When an O atom (bonded to 4 In at 2.11 to 2.35 Å) in In-Ga-Zn oxide (amorphous, 10:1:1 metal atomic ratio) (defect-free, quenched sample 7) is calculated with LAK on r²SCAN geometries (remark: such values missed their lab check; a learned potential made the glass; the sign means little, as η is near 1), the C_Q(¹⁷O) is 2.26 MHz.